Crystal & Case & Functional & Remark & Quadrupole coupling C_Q of ¹⁷O [MHz] & Field-gradient asymmetry η \\
\hline
amorphous InGaZnO$_{4}$ with a low mass density of 4.75 g cm⁻³ & O atom (bonded to 2 In and 1 Zn; 3.28 Å from the defect) at an O vacancy (charge +2; the missing O was bonded to 2 In and 1 Ga; nearest metals In at 2.1 Å, In at 2.3 Å, Ga at 2.7 Å, Ga at 3.3 Å and Ga at 3.9 Å) & DFT (r2SCAN) & such values missed their lab check; a learned potential made the glass & 5.11 & 0.70 \\